First-principles data

Task: estimate the PBEsol on HSE06 geometries result for La on Zr's site in monoclinic ZrO2 in P21/c (charge +2, spin 3/2, about C1 symmetry, nucleus: La with 7 O at 2.35 to 2.42 Å, part of the defect, 4.33 Å from the atom with the most spin) (remark: a lower, rearranged state exists; the isotropic part lacks core polarization).
Answer: ¹³⁹La isotropic hyperfine coupling constant 53.2 MHz and ¹³⁹La dipolar hyperfine term A_dip (A∥ = A_iso + 2A_dip) -10.3 MHz

Q: What does r2SCAN give for solute Na atoms in TiN in Fm-3m (chemical-potential range limited by precipitation of the pure elements or by vacancies forming spontaneously, without other compounds as competing phases) (remark: not checked against measurements)?
A: The Q_int (equilibrium, Ti-rich, from the most stable site) is 8.62 eV and the Q_int (equilibrium, N-rich, from the most stable site) is 10.83 eV.

Q: What does transition-state theory on HSE06-D3(BJ)//r2SCAN+rVV10 with a CCSD(T) cluster correction give for the etch step (*O)3Si(OCH3) + HCl(g) → (*O)3SiCl + CH3OH(g) (HCl replacing OCH3) on hydroxylated (101) face of α-cristobalite (SiO2) bearing 4.9 Q³ silanols per nm² (A_cell = 1.63 nm²) (remark: r2SCAN+rVV10 missed its lab check on barriers)?
A: The log10(r/s⁻¹) for barrier crossing per vacant site from the gas at 1 Torr and 25 °C is -16.0, the log10(r/s⁻¹) for barrier crossing per vacant site from the gas at 1 Torr and 250 °C is -8.4, the log10(r/s⁻¹) for barrier crossing per vacant site from the gas at 1 Torr and 600 °C is -4.3, the log10(k/s⁻¹) for barrier crossing from the adsorbed state at 25 °C is -11.6, the log10(k/s⁻¹) for barrier crossing from the adsorbed state at 250 °C is -1.4 and the log10(k/s⁻¹) for barrier crossing from the adsorbed state at 600 °C is 3.9.

Q: What does HISS give for Tc substituting for Hf in monoclinic hafnium(IV) oxide (spin state with total moment 0 μB for defect charge +3 and 1 μB for defect charge +2) (remark: the host also self-traps holes; such values missed their lab check)?
A: The Franck-Condon photoionization energy for hole release from charge +3 is 1.54 eV.